DFT results

1. Sr2BaSiO5 (Fmmm): r2SCAN+D3(BJ) electron effective mass 1.19 m0
2. NaSe (P-1): G0W0+BSE E_b^exc of the direct-exciton ground state 0.656 eV, first bright exciton energy E_X 2.639 eV, refractive index at 589 nm including excitonic effects 2.386
3. chalcopyrite ZnSiP2: DFT-LDA calculated bandgap 1.13 eV [experimental value: band gap 2.07 eV (chalcopyrite)]
4. TaCs2OBr4Cl (I4mm): GGA-PBEsol ΔE_f -1.79 eV/atom
5. In3GaAs3Sb (Pm): GGA-PBEsol ΔE_f -0.15 eV/atom
6. Al2S3 (C2/m), -2% biaxial strain in the (001) plane: r2SCAN+D3(BJ) calculated bandgap 2.72 eV [experimental value: unstrained Al2S3 (α, P61): band gap 4.1 eV (300 K)]
7. Cd3Zn4O7 (R3m): GGA-PBEsol bulk elastic modulus 121 GPa
8. HgScRbBr6 (P312): r²SCAN (remark: doubtful) reciprocal of the direction-averaged inverse hole effective mass 3.345 m0